Computed values

r2SCAN predicts that Ti at an interstitial site (Ti_i) in zircon (O4SiZr) has a distance from the Ti atom to its nearest neighbour, O (charge +4) of 1.75 Å, a distance from the Ti atom to its nearest neighbour, O (charge +3) of 1.97 Å, a distance from the Ti atom to its nearest neighbour, O (charge +2) of 2.04 Å, a distance from the Ti atom to its nearest neighbour, O (charge -1) of 2.01 Å and a distance from the Ti atom to its nearest neighbour, O (charge -2) of 2.04 Å.